First-principles data

MgMn2Ni3Ge3 in Pnma | r2SCAN | volumetric mass density 6.94 g/cc | signed distance to the hull of all other phases (positive above) 14 meV atom⁻¹ | crystal binding energy relative to isolated atoms 4.07 eV atom⁻¹ | electronic DOS g(EF) 0.47 per eV per atom
ThCu2Sn2 in P21/m | r2SCAN | volumetric mass density 9.54 g/cc | signed distance to the hull of all other phases (positive above) 6 meV atom⁻¹ | crystal binding energy relative to isolated atoms 4.43 eV atom⁻¹ | electronic DOS g(EF) 0.22 per eV per atom
Cs2BiInI6 in I4/m | r2SCAN | volumetric mass density 4.56 g/cc | signed distance to the hull of all other phases (positive above) 26 meV atom⁻¹ | crystal binding energy relative to isolated atoms 2.42 eV atom⁻¹
BaPd2Pb2 in I4/mmm | r2SCAN | volumetric mass density 9.34 g/cc | crystal binding energy relative to isolated atoms 3.74 eV atom⁻¹ | electronic DOS g(EF) 0.65 per eV per atom
Ti2MoB6 in P6/mmm | PBE | volumetric mass density 5.50 g/cc | signed distance to the hull of all other phases (positive above) 38 meV atom⁻¹ | crystal binding energy relative to isolated atoms 6.86 eV atom⁻¹ | electronic DOS g(EF) 0.25 per eV per atom
AlCr3O6 in R3 | PBE | volumetric mass density 4.86 g/cc | signed distance to the hull of all other phases (positive above) 21 meV atom⁻¹ | crystal binding energy relative to isolated atoms 5.66 eV atom⁻¹
Ti3Fe2Os2Si in R-3m | r2SCAN | volumetric mass density 10.52 g/cc | signed distance to the hull of all other phases (positive above) 90 meV atom⁻¹ | crystal binding energy relative to isolated atoms 6.11 eV atom⁻¹
CaCuN in P42/mmc | PBE | volumetric mass density 4.20 g/cc | crystal binding energy relative to isolated atoms 4.10 eV atom⁻¹